Simulation summary

| Compound | Case | Method | Remark | Thermochemical threshold energy at 0 K [eV] |
|---|---|---|---|---|
| process e⁻ + SbO(OH) → SbO + OH⁻ (dissociative attachment, gas phase) | - | r²SCAN-D4//ωB97X-D3(BJ) | not checked against measurements | 2.02 |
| gas-phase dissociative electron attachment e⁻ + SiMe(OEt) → Si(OEt)⁻ + CH3 | - | B2GP-PLYP-D3(BJ)//ωB97X-D3(BJ) | not checked against measurements | 2.68 |
| gas-phase dissociative ionization e⁻ + HfCp2Br2 → HfCpBr2 + Cp⁺ + 2 e⁻ | - | r²SCAN-D4//ωB97X-D3(BJ) | not checked against measurements | 11.91 |
| the gas-phase dissociative ionization e⁻ + TiEtCl → TiEt⁺ (rearranged) + Cl + 2 e⁻ | - | CCSD(T)//ωB97X-D3(BJ) | not checked against measurements | 11.13 |
| the gas-phase dissociative ionization e⁻ + PdCpF → PdCp⁺ + F + 2 e⁻ | - | B2GP-PLYP-D3(BJ)//ωB97X-D3(BJ) | not checked against measurements; a ground state's spin is unsure | 10.47 |
| gas-phase dissociative electron attachment e⁻ + Cu(acac)2 → Cu(acac)⁻ + acac | acac: acetylacetonato | r²SCAN-D4//ωB97X-D3(BJ) | not checked against measurements | 2.95 |
| gas-phase dissociative ionization e⁻ + InMe(OAc) → InMe + OAc⁺ (rearranged) + 2 e⁻ | - | ωB97M-V//ωB97X-D3(BJ) | not checked against measurements | 10.56 |
| gas-phase dissociative electron attachment e⁻ + SnMe3I → SnMe3 + I⁻ | - | CCSD(T)//ωB97X-D3(BJ) | not checked against measurements | 0.10 |